Simulation summary

OH-terminated α-Al2O3(0001) with a bridging-OH coverage of 15.3 per nm², reaction O-H* + RuCp2 → O-Ru(C5H5)* + CpH (first ligand exchange), 1.37 nm² cell by r2SCAN+rVV10 -> ZPE(TS) − ZPE(adsorbed state) -0.06 eV, zero-point energy correction to the transition-state energy relative to the separated reactants -0.04 eV, change in zero-point energy on adsorption, before reaction 0.02 eV, change in zero-point energy from the separated reactants to the separated products -0.08 eV
BBB(ads) → B2(ads) + B(ads) on the Ir(111) surface by r2SCAN+rVV10//rev-vdW-DF2 (remark: not checked against measurements) -> reaction energy for separately adsorbed reactants and products -0.18 eV
atomistic model 3 of SiO2 on the (001) surface of silicon, O atom (bonded to 2 Si at 1.63 to 1.65 Å with an angle of 133°; 3.0 Å from the defect's centre; 1.4 Å into the amorphous SiO2 from the interface) at a Si dangling bond (backed by three Si, a centre of the Pb family) with P in place of the Si (charge 0; 0.8 Å into the Si from the interface) in a stack by r2SCAN ΔSCF on HSE06 geometries (remark: atoms' shifts narrowly missed their lab check; one small model of the interface) -> O 1s core-level shift (CLS) referenced to the same atom in the defect-free cell 0.04 eV
InP (P63mc), slip by 1/3[2-1-10] on (0001), in the shuffle set by LDA on r2SCAN geometries (remark: not checked against measurements) -> γ_usf with in-plane atomic positions held fixed and relaxation along the plane normal 946 mJ/m²
MgO(100) (clean surface), surface Mg atom (bonded to 5 O, and to F of the adsorbate; 2.2 Å below the adsorbate-free surface's top heavy atom) beside reacted CF2 (split into CO (with O from the slab, on Mg) and 2 × F (on Mg)), coverage 0.71 per nm² by r2SCAN+rVV10 (remark: other products may be lower) -> minimum Mg–O bond length 2.06 Å, length of the longest magnesium–oxygen bond 2.11 Å, surface–adsorbate Mg–F bond length 2.06 Å
the aqueous conversion of [Y(C4H4O6)(H2O)5]⁺ (dodecahedral, singlet, ligand bound by 1 alcohol OH and 2 carboxyl O, protonated at alcohol O and coordinated alcohol O) to [Y(C4H4O6)(H2O)4]⁺ (capped trigonal prismatic, singlet, ligand bound by 1 alcohol OH and 2 carboxyl O, protonated at alcohol O and coordinated alcohol O), balanced by liquid water; ligand, in any protonation state: L-tartrate by LC-ωPBE-D3(BJ)/SMD//B3LYP-D4 with no outer waters (remark: not checked against measurements) -> ΔG°(25 °C) 4.3 kJ/mol
amorphous InGaZnO4 of low density (4.75 g/cm³), O atom (bonded to 2 In and 1 Zn; 3.40 Å from the defect) at interstitial H (charge -1; as H on metal; nearest metals Zn at 1.7 Å, In at 1.8 Å, Zn at 2.9 Å, In at 3.2 Å and Ga at 3.3 Å) by LAK on r2SCAN geometries (remark: such values missed their lab check; a learned potential made the glass; usually not the lowest form at this charge) -> ¹⁷O quadrupolar coupling constant C_Q 4.88 MHz
dissociation of adsorbed C2H6 into 2 adsorbed CH3 on the Hf/N-terminated HfN(100) surface by RPBE//rev-vdW-DF2 (remark: the program warned about an electronic state; the reactant is unbound in this method, so this means little) -> Ea from the adsorbed reactant 2.52 eV
the reaction CCN* → C2* + N* on Al-terminated γ-TiAl(110) by optB88-vdW//rev-vdW-DF2 (remark: the same calculation in rev-vdW-DF2 missed its lab check) -> Ea from the adsorbed reactant 0.48 eV
gas-phase ion-pair dissociation e⁻ + SeHCl → SeH⁺ + Cl⁻ + e⁻ by ωB97M-V//ωB97X-D3(BJ) (remark: not checked against measurements) -> thermochemical threshold Eth(0 K) 8.68 eV
atomic N adsorbed on Si0.5Ge0.5(100)-(2×1), with one Cl on each dimer atom, coverage 0.82 per nm² by r2SCAN+rVV10 (remark: not checked against measurements; one random arrangement of the alloy; a bond of the surface opens) -> adsorption energy (negative if bound) -4.62 eV, adsorption energy relative to ½ N2 0.18 eV
gaseous MnCl(CO)3, name: tricarbonylchloromanganese by ωB97X-D3(BJ) -> r(Mn-Cl) 2.125 Å, distance from central Mn to ligand C 1.811 Å, C–Mn–C angle 90 deg, C-Mn-Cl bond angle (min.) 124 deg, largest carbon–manganese–chlorine bond angle 125 deg
elementary step Ru(acac)2* → Ru(CH3C(O)CHC(CH2)O)(acac)* + H* over Ru(10-15), acac: acetylacetonate by harmonic transition-state theory on rev-vdW-DF2 (remark: this method missed its lab check on barriers) -> 200 °C forward rate constant, log10(k/s⁻¹) 10.2, 300 °C forward rate constant, log10(k/s⁻¹) 10.5, 400 °C forward rate constant, log10(k/s⁻¹) 10.8, log10 of the reverse rate constant in s⁻¹ at 300 °C, per site at unit coverages 4.0
gas-phase reaction Rh(acac)(chd) → Rh(chd) + acac, acac: acetylacetonato, chd: 1,3-cyclohexadiene by CCSD(T)//PBE0-D3(BJ) (remark: not checked against measurements; a structure keeps a stray imaginary mode) -> enthalpy of bond dissociation at 298 K 459.1 kJ/mol
wurtzite GaN with Mg on 25% of the cation sites and Ta on 12.5% of the cation sites, stress-free, one quasi-random Ga30Mg12Ta6N48 cell by r2SCAN+rVV10 -> Bader charge of Ga (average) 1.65 e, Bader charge of Ta (average) 2.50 e, Bader charge of Mg (average) 1.70 e, Bader charge of N (average) -1.76 e
dissociation of adsorbed Al(CH3CH(CH2)CH3)2F into adsorbed Al(CH3CH(CH2)CH3)F and CH3CH(CH2)CH3 on Al/Ni-terminated NiAl(110) by harmonic transition-state theory on r2SCAN+rVV10//rev-vdW-DF2 (remark: the same calculation in rev-vdW-DF2 missed its lab check on barriers) -> 200 °C forward rate constant, log10(k/s⁻¹) 8.8, 300 °C forward rate constant, log10(k/s⁻¹) 9.4, 400 °C forward rate constant, log10(k/s⁻¹) 9.9, log10 of the reverse rate constant in s⁻¹ at 300 °C, per site at unit coverages 9.9, log10 γ at 300 °C, γ = reaction probability per gas-surface collision 0.0